Simulation summary

* cassiterite (SnO₂), nitrogen incorporated on the oxygen sublattice (N_O), charge +2, spin 1/2, about C1 symmetry, nucleus: Sn with 6 O at 1.99 to 2.29 Å, 3.3 Å from the atom with the most spin: HSE (remark: this charge is never the stable one; the isotropic part lacks core polarization) a_iso(¹¹⁹Sn) -80.1 MHz, anisotropic ¹¹⁹Sn hyperfine coupling constant b (A∥ = a + 2b) -11.3 MHz